DFT results

r2SCAN+rVV10 gives the reaction In(CH3)3(g) → In(CH3)2* + CH3* (dissociative adsorption; In(CH3)2 goes to the P atom and CH3 to the In atom) at two top atoms that face each other across a trough (bare In and bare P) on clean (110)-oriented InP surface (lateral cell size 1.47 nm²) (remark: the saddle covers only a later part of the step; the saddle may be that of another motion; charges from the smooth valence density) a Bader charge of the reacting P atom at the transition state of -0.97 e and a Bader charge of the reacting C atom at the transition state of -0.30 e.